Calculations on magnesium- and hafnium-codoped wurtzite Al0.67Sc0.33N, with 8.33% and 8.33% of cation sites occupied, respectively (0 GPa, Al24Sc16Hf4Mg4N48 quasirandom supercell, single configuration, one polar domain) with DFT-HSE06 (remark: the same calculation in r2SCAN+rVV10 missed its lab check) yield a d33 of 69.7 pm/V, a d31 of -23.4 pm/V, a d15 of -1.6 pm/V and a d33,f of a substrate-clamped film along the c axis of 24.32 pm/V.
Calculations on polar orthorhombic (Pca21) HfO2 with In on 3.12% of the cation sites and Nb on 3.12% of the cation sites (stress-free, one quasi-random Hf30InNbO64 cell, single domain, axis 1 the long one and 3 along the polarization as counted from fluorite) with DFT-r2SCAN (remark: not checked against measurements) yield a d33 of -1.5 pm/V, a d31 of -4.5 pm/V, a d32 of -1.6 pm/V, a d15 of -3.6 pm/V, a d24 of 6.7 pm/V and a d33,f of a substrate-clamped film along the c axis of -3.22 pm/V.
With r2SCAN+rVV10, we obtain for magnesium- and germanium-codoped wurtzite GaN, with 8.33% and 8.33% of cation sites occupied, respectively (0 GPa, Ga40Mg4Ge4N48 quasirandom supercell, single configuration, one polar domain) (remark: this method missed its lab check) a d33 of 3.0 pm/V, a d31 of -1.5 pm/V, a d15 of -3.4 pm/V and a d33,f of a substrate-clamped film along the c axis of 2.19 pm/V.
Calculations on orthorhombic Pca2_1 ZrO2 with Gd and Ce on 6.25% and 3.12% of the cation sites and compensating V_O on 1.56% of the O sites (0 GPa, Zr29Gd2CeO63 quasirandom supercell, single configuration, single domain, 1-axis on the long axis, 3-axis on the polarization vector as defined from cubic fluorite) with DFT-PBEsol (remark: not checked against measurements) yield a d33 of -2.5 pm/V, a d31 of -0.6 pm/V, a d32 of -3.5 pm/V, a d15 of -1.6 pm/V, a d24 of 11.0 pm/V and a d33,f of a substrate-clamped film along the c axis of -3.89 pm/V.
With DFT-HSE06, we obtain for wurtzite AlN with 4.17% of the anions replaced by As (single-domain configuration, supercell of Al48N46As2, σ_ij = 0 for all components) (remark: the same calculation in r2SCAN+rVV10 missed its lab check) a d33 of 4.9 pm/V, a d31 of -2.0 pm/V, a d15 of -2.6 pm/V and a d33,f of a substrate-clamped film along the c axis of 3.85 pm/V.
Calculations on polar orthorhombic (Pca21) HfO2 with C on 6.25% of the cation sites (stress-free, one quasi-random Hf30C2O64 cell, single domain, axis 1 the long one and 3 along the polarization as counted from fluorite) with DFT-r2SCAN (remark: not checked against measurements) yield a d33 of -0.1 pm/V, a d31 of -3.9 pm/V, a d32 of -1.8 pm/V, a d15 of -3.6 pm/V, a d24 of 5.8 pm/V and a d33,f of a substrate-clamped film along the c axis of -1.71 pm/V.
With DFT-r2SCAN, we obtain for strontium- and tin-codoped wurtzite AlN, with 8.33% and 8.33% of cation sites occupied, respectively (0 GPa, Al40Sr4Sn4N48 quasirandom supercell, single configuration, one polar domain) (remark: the same calculation in r2SCAN+rVV10 missed its lab check) a d33 of 5.7 pm/V, a d31 of -2.5 pm/V, a d15 of -4.1 pm/V and a d33,f of a substrate-clamped film along the c axis of 4.03 pm/V.
With DFT-HSE06, we obtain for calcium- and germanium-codoped wurtzite GaN, with 16.7% and 16.7% of cation sites occupied, respectively (0 GPa, Ga32Ca8Ge8N48 quasirandom supercell, single configuration, one polar domain) (remark: the same calculation in r2SCAN+rVV10 missed its lab check) a d33 of 4.2 pm/V, a d31 of -2.1 pm/V, a d15 of -3.8 pm/V and a d33,f of a substrate-clamped film along the c axis of 2.74 pm/V.